missing Si atom near the SiO2/4H-SiC(1-100) interface, in 4H-SiC, 3.8 Å from interface 2, site coordinated by 4 C by HSE06 (remark: one site in one model; this method missed its lab check) → defect effective U parameter centered on charge state -2 0.46 eV, defect effective U parameter centered on charge state -3 0.46 eV